Calculated properties

am-SiO₂ with a surface OH concentration of 4.1 per nm², Nb atom (in F3Nb; bonded to 3 F, and to 3 O of the surface) of the adsorbed product of the step O-H* + O-NbF4* → (O)2NbF3* + HF (earlier: NbF5 monomer binds at O-H and loses F as HF), surface concentration Γ = 0.69 nm⁻² | HSE06 ΔSCF on r²SCAN+rVV10 geometries (remark: not checked against measurements; one small patch, and a learned potential made the glass; the surface is metastable, as it has a lower form; the product may have lower forms; less sure, as electrons probably drifted into a level that the hole pulls down; less sure for a transition metal in a compound) | Nb 3d5/2 chemical shift referenced to the niobium atom bonded to 5 F in the free NbF₅ molecule -2.31 eV